Calculated properties

TiHfCN in Pmm2, Bi_Ti center (next to 2 C and 4 N), 1 of 8 replaced by PBEsol => ΔE_sub 7.12 eV
Nb2CSe2 in P-3m1, sheet, 1 layer by LDA => electronic density of states near the Fermi level (within about 0.2 eV) 0.194 states/eV per atom
BaLa₂Se₃ in P-3m1 by r2SCAN+rVV10 => computed band-gap energy 0.00 eV
TiGeO₄, (100) film, approximately 9 Å thick, indexed in the unit cell of the ordered structure by TM => E_vac − E_VBM 6.97 eV
Ge₂SbTe₄ (110) in C2/m, 7.8 Å thick film by r2SCAN+SOC => vacuum work function 4.83 eV
Zr₄Nb₂Fe₃Zn₃ in C2/m by PBEsol => electronic density of states near the Fermi level (within about 0.4 eV) 0.751 states/eV per atom, spin polarization near the Fermi level 23.70 %, maximum spin magnetic moment on a single atom 1.077 Bohr magnetons
FeCo₂ in P-3m1, Cu_Fe center, 1 of 12 replaced by PBEsol => electronic density of states near the Fermi level (within about 0.4 eV) 1.056 states/eV per atom, spin polarization near the Fermi level -67.57 %, net spin magnetic moment per cell 70.59 Bohr magnetons, maximum spin magnetic moment on a single atom 2.697 Bohr magnetons
MnBi₂FeO₆ in R-3 by LAK => electronic density of states near the Fermi level (within about 0.4 eV) 0.228 states/eV per atom, spin polarization near the Fermi level -14.92 %, maximum spin magnetic moment on a single atom 3.700 Bohr magnetons
Sc₂HfIr₂ (11-20) in P-3m1, 8.9 Å thick film by PBEsol => vacuum work function 3.84 eV
TiTaSi in P31m, Ti_Ta⁰ center, cell size N_atoms = 27 by HSE06 => electronic density of states near the Fermi level (within about 0.4 eV) 0.517 states/eV per atom
RuAl₃ in P4₂/mnm by M06-SX => computed largest energy gap near the Fermi level 0.574 eV, computed energy gap between occupied and unoccupied states 0.574 eV
Fe2CoB2 in P4/mbm by r2SCAN (remark: doubtful) => compression modulus 241 GPa
Rb2CuAuBr6 in I4/mmm by r2SCAN => average volume per atom 31.5 Å³/atom
TiTaRu₂Al₄ in P4mm by OFR2 => electronic density of states near the Fermi level (within about 0.4 eV) 0.618 states/eV per atom
YHfCoAs₂ in P6₃mc, V_As⁰ center (3-fold site), cell size N_atoms = 30 by r2SCAN => computed energy gap between occupied and unoccupied states 0.000 eV
Ti₈C₅ in R-3m, Cl_C center (site 2 of 3), 1 of 10 replaced by r2SCAN => lattice parameter along the a axis 6.204 Å, cell length c 14.98 Å, average distance from the dopant site to its 6 nearest neighbors 2.329 Å, volumetric strain based on volume per atom 3.624 %